Task: estimate the HSE06 result for a neutral titanium antisite on the iridium site in tetragonal Rh9IrTi2 (P4/mmm, #123) (48-atom supercell, referenced to the pure elements) (remark: doubtful: it includes the strain energy of another functional's geometry).
Answer: formation enthalpy -3.3 eV

Task: estimate the LDA result for neutral interstitial bismuth in triclinic Bi5SbSe2Te7 (P1, #1) (30-atom supercell, referenced to the pure elements) (remark: doubtful: it includes the strain energy of another functional's geometry).
Answer: formation enthalpy 1.4 eV

Q: What does r2SCAN give for a neutral Nb-on-Zr antisite in ZrNb4VN6 (R3) (48-atom cell, from the pure elements)?
A: The formation enthalpy is 1.0 eV.

Task: estimate the r2SCAN+SOC result for a neutral Ta vacancy in Ta2Mo2C3 (P-1) (28-atom cell, from the pure elements) (remark: doubtful: it includes the strain energy of another functional's geometry).
Answer: formation enthalpy 3.4 eV

Q: What does LDA give for a neutral phosphorus vacancy defect in tetragonal NiMnCaP2 (I-4m2, #119) (25-atom supercell, referenced to the pure elements) (remark: doubtful: it includes the strain energy of another functional's geometry)?
A: The formation enthalpy is 3.2 eV.

Q: What does r2SCAN give for a neutral strontium vacancy defect in tetragonal Ga2ZnPdSr (I-4m2, #119) (25-atom supercell, referenced to the pure elements)?
A: The formation enthalpy is 3.3 eV.

Q: What does PET-OMat-S (machine-learned potential) give for a neutral carbon vacancy defect in zinc blende tin carbide (F-43m, #216) (in the carbon-rich limit, using a cell of 32 atoms)?
A: The formation enthalpy is 0.4 eV.

Task: estimate the r2SCAN+rVV10 result for the neutral hydrogen interstitial in tetragonal InMgCa (I4/mmm, #139) (30-atom supercell, referenced to the pure elements).
Answer: formation enthalpy -0.3 eV